Computed values

DFT (r2SCAN) run on Zr-Cu-In compound Zr2Cu2In (P42/mnm) finished: one-dimensional r.m.s. amplitude of vibration of zirconium atoms at 0 K = 0.037 Å, one-dimensional r.m.s. amplitude of vibration of copper atoms at 0 K = 0.042 Å, one-dimensional r.m.s. amplitude of vibration of indium atoms at 0 K = 0.037 Å
r2SCAN+U run on Ag2ZnFeF7 weberite finished: one-dimensional r.m.s. amplitude of vibration of silver atoms at 0 K = 0.051 Å, one-dimensional r.m.s. amplitude of vibration of zinc atoms at 0 K = 0.044 Å, one-dimensional r.m.s. amplitude of vibration of iron atoms at 0 K = 0.040 Å, one-dimensional r.m.s. amplitude of vibration of fluorine atoms at 0 K = 0.070 Å
r2SCAN+U run on CsCr(CO3)2 (R-3) finished: one-dimensional r.m.s. amplitude of vibration of cesium atoms at 0 K = 0.047 Å, one-dimensional r.m.s. amplitude of vibration of chromium atoms at 0 K = 0.039 Å, one-dimensional r.m.s. amplitude of vibration of carbon atoms at 0 K = 0.050 Å, one-dimensional r.m.s. amplitude of vibration of oxygen atoms at 0 K = 0.059 Å
r2SCAN+rVV10 run on Ba3BiO3Cl3 (Pnma) finished: one-dimensional r.m.s. amplitude of vibration of barium atoms at 0 K = 0.040 Å, one-dimensional r.m.s. amplitude of vibration of bismuth atoms at 0 K = 0.035 Å, one-dimensional r.m.s. amplitude of vibration of oxygen atoms at 0 K = 0.063 Å, one-dimensional r.m.s. amplitude of vibration of chlorine atoms at 0 K = 0.065 Å
r2SCAN+U run on Bi2FeAlO6 (bismuth iron aluminum oxide) (R3) finished: one-dimensional r.m.s. amplitude of vibration of bismuth atoms at 0 K = 0.032 Å, one-dimensional r.m.s. amplitude of vibration of iron atoms at 0 K = 0.039 Å, one-dimensional r.m.s. amplitude of vibration of aluminum atoms at 0 K = 0.044 Å, one-dimensional r.m.s. amplitude of vibration of oxygen atoms at 0 K = 0.057 Å
DFT (r2SCAN) run on Cu3Cr8SnS16 (copper chromium tin sulfide) (R3m) finished: one-dimensional r.m.s. amplitude of vibration of copper atoms at 0 K = 0.047 Å, one-dimensional r.m.s. amplitude of vibration of chromium atoms at 0 K = 0.042 Å, one-dimensional r.m.s. amplitude of vibration of tin atoms at 0 K = 0.036 Å, one-dimensional r.m.s. amplitude of vibration of sulfur atoms at 0 K = 0.048 Å
DFT (r2SCAN) run on ScPtSi (scandium platinum silicide) (Pnma) finished: one-dimensional r.m.s. amplitude of vibration of scandium atoms at 0 K = 0.045 Å, one-dimensional r.m.s. amplitude of vibration of platinum atoms at 0 K = 0.030 Å, one-dimensional r.m.s. amplitude of vibration of silicon atoms at 0 K = 0.048 Å
r2SCAN+rVV10 run on cadmium diarsenide (Pna21) finished: one-dimensional r.m.s. amplitude of vibration of cadmium atoms at 0 K = 0.046 Å, one-dimensional r.m.s. amplitude of vibration of arsenic atoms at 0 K = 0.044 Å
DFT (r2SCAN) run on magnesium arsenide (Ia-3) finished: one-dimensional r.m.s. amplitude of vibration of magnesium atoms at 0 K = 0.060 Å, one-dimensional r.m.s. amplitude of vibration of arsenic atoms at 0 K = 0.043 Å
r2SCAN+rVV10 run on Pd3V2S8 (palladium vanadium sulfide) (P-3m1) finished: one-dimensional r.m.s. amplitude of vibration of palladium atoms at 0 K = 0.042 Å, one-dimensional r.m.s. amplitude of vibration of vanadium atoms at 0 K = 0.045 Å, one-dimensional r.m.s. amplitude of vibration of sulfur atoms at 0 K = 0.057 Å
DFT (r2SCAN) run on NaSr4B3N6 (Im-3m) finished: one-dimensional r.m.s. amplitude of vibration of sodium atoms at 0 K = 0.058 Å, one-dimensional r.m.s. amplitude of vibration of strontium atoms at 0 K = 0.042 Å, one-dimensional r.m.s. amplitude of vibration of boron atoms at 0 K = 0.059 Å, one-dimensional r.m.s. amplitude of vibration of nitrogen atoms at 0 K = 0.065 Å
DFT (r2SCAN) run on CaGe2O5 (P-1) finished: one-dimensional r.m.s. amplitude of vibration of calcium atoms at 0 K = 0.048 Å, one-dimensional r.m.s. amplitude of vibration of germanium atoms at 0 K = 0.033 Å, one-dimensional r.m.s. amplitude of vibration of oxygen atoms at 0 K = 0.054 Å
r2SCAN+rVV10 run on Ag5In2Cl12 (silver indium chloride) (C2/m) finished: one-dimensional r.m.s. amplitude of vibration of silver atoms at 0 K = 0.055 Å, one-dimensional r.m.s. amplitude of vibration of indium atoms at 0 K = 0.044 Å, one-dimensional r.m.s. amplitude of vibration of chlorine atoms at 0 K = 0.064 Å
r2SCAN+U run on SrCo6O11 (strontium cobalt oxide) (P63/mmc) finished: one-dimensional r.m.s. amplitude of vibration of strontium atoms at 0 K = 0.040 Å, one-dimensional r.m.s. amplitude of vibration of cobalt atoms at 0 K = 0.034 Å, one-dimensional r.m.s. amplitude of vibration of oxygen atoms at 0 K = 0.050 Å
r2SCAN+rVV10 run on Ba3AlS4Br (Pnma) finished: one-dimensional r.m.s. amplitude of vibration of barium atoms at 0 K = 0.041 Å, one-dimensional r.m.s. amplitude of vibration of aluminum atoms at 0 K = 0.050 Å, one-dimensional r.m.s. amplitude of vibration of sulfur atoms at 0 K = 0.058 Å, one-dimensional r.m.s. amplitude of vibration of bromine atoms at 0 K = 0.050 Å
DFT (r2SCAN) run on Au3O4 (gold oxide) (P21/c) finished: one-dimensional r.m.s. amplitude of vibration of gold atoms at 0 K = 0.030 Å, one-dimensional r.m.s. amplitude of vibration of oxygen atoms at 0 K = 0.056 Å
DFT (r2SCAN) run on NiPdSi2 (nickel palladium silicide) (P21/m) finished: one-dimensional r.m.s. amplitude of vibration of nickel atoms at 0 K = 0.042 Å, one-dimensional r.m.s. amplitude of vibration of palladium atoms at 0 K = 0.035 Å, one-dimensional r.m.s. amplitude of vibration of silicon atoms at 0 K = 0.048 Å
DFT (r2SCAN) run on ZrB12 (Fm-3m) finished: one-dimensional r.m.s. amplitude of vibration of zirconium atoms at 0 K = 0.038 Å, one-dimensional r.m.s. amplitude of vibration of boron atoms at 0 K = 0.053 Å
r2SCAN+rVV10 run on CsGdSiS4 (P212121) finished: one-dimensional r.m.s. amplitude of vibration of cesium atoms at 0 K = 0.051 Å, one-dimensional r.m.s. amplitude of vibration of gadolinium atoms at 0 K = 0.037 Å, one-dimensional r.m.s. amplitude of vibration of silicon atoms at 0 K = 0.049 Å, one-dimensional r.m.s. amplitude of vibration of sulfur atoms at 0 K = 0.055 Å
DFT (r2SCAN) run on Li3SbS3 (Pna21) finished: one-dimensional r.m.s. amplitude of vibration of lithium atoms at 0 K = 0.101 Å, one-dimensional r.m.s. amplitude of vibration of antimony atoms at 0 K = 0.042 Å, one-dimensional r.m.s. amplitude of vibration of sulfur atoms at 0 K = 0.058 Å
r2SCAN+rVV10 run on Ag2BeSiTe4 (I-4) finished: one-dimensional r.m.s. amplitude of vibration of silver atoms at 0 K = 0.052 Å, one-dimensional r.m.s. amplitude of vibration of beryllium atoms at 0 K = 0.073 Å, one-dimensional r.m.s. amplitude of vibration of silicon atoms at 0 K = 0.051 Å, one-dimensional r.m.s. amplitude of vibration of tellurium atoms at 0 K = 0.041 Å
r2SCAN+U run on CoMn2TiO6 (cobalt manganese titanium oxide) (R3) finished: one-dimensional r.m.s. amplitude of vibration of cobalt atoms at 0 K = 0.041 Å, one-dimensional r.m.s. amplitude of vibration of manganese atoms at 0 K = 0.039 Å, one-dimensional r.m.s. amplitude of vibration of titanium atoms at 0 K = 0.039 Å, one-dimensional r.m.s. amplitude of vibration of oxygen atoms at 0 K = 0.054 Å
DFT (r2SCAN) run on BaHg2O2Cl2 (P4/mbm) finished: one-dimensional r.m.s. amplitude of vibration of barium atoms at 0 K = 0.042 Å, one-dimensional r.m.s. amplitude of vibration of mercury atoms at 0 K = 0.038 Å, one-dimensional r.m.s. amplitude of vibration of oxygen atoms at 0 K = 0.061 Å, one-dimensional r.m.s. amplitude of vibration of chlorine atoms at 0 K = 0.065 Å
DFT (r2SCAN) run on KCu4S3 (potassium copper sulfide) (P4/mmm) finished: one-dimensional r.m.s. amplitude of vibration of potassium atoms at 0 K = 0.065 Å, one-dimensional r.m.s. amplitude of vibration of copper atoms at 0 K = 0.058 Å, one-dimensional r.m.s. amplitude of vibration of sulfur atoms at 0 K = 0.054 Å